Calculated properties

According to r2SCAN+rVV10, BaIn2Br4 (I-42d) has a magnetic moment of 0.00 μB per atom.

According to DFT (PBEsol), TiWO4 (C2/m) has a formation energy of -2.55 eV per atom.